Calculated properties

With r²SCAN on HSE06 geometries, we obtain for N_{i}-N_{i} in α-GaN (charge +1, spin 1/2, about C1 symmetry, nucleus: Ga with 4 N at 1.93 to 1.95 Å, 2.85 Å from the atom with the most spin) (remark: the isotropic part lacks core polarization; in a test radical the isotropic part was over 25% off the all-electron value) a ⁶⁹Ga isotropic hyperfine coupling of 100 MHz and a dipolar hyperfine coupling T(⁶⁹Ga) (A∥ = A_iso + 2T) of 6.96 MHz.